Calculations on orthorhombic Pd4LaSr2Ge4 (No. 71) with DFT-r2SCAN yield a formation energy of -0.84 eV per atom.

With r²SCAN+rVV10, we obtain for triclinic Na3BiO(OH)4·2H2O (No. 2) an elastic constant (C11) of 76.8 GPa, an elastic constant (C12) of 29.2 GPa, an elastic constant (C13) of 14.7 GPa, an elastic constant (C22) of 79.9 GPa, an elastic constant (C23) of 14.0 GPa and an elastic constant (C33) of 50.6 GPa.

Calculations on orthorhombic CdAgCsO2 (No. 67) with DFT-r2SCAN yield a field gradient Vzz (Cd) of -8.37 ×10²¹ V/m², a field gradient's asymmetry (Cd) of 0.93, a field gradient Vzz (O) of 2.84 ×10²¹ V/m², a field gradient's asymmetry (O) of 0.31, a quadrupole coupling size (O) of 1.76 MHz and a highest NQR line (O) of 0.518 MHz.

With DFT-r2SCAN, we obtain for Ir2Ga (Cmc21) a volume of 14.1 Å³ per atom.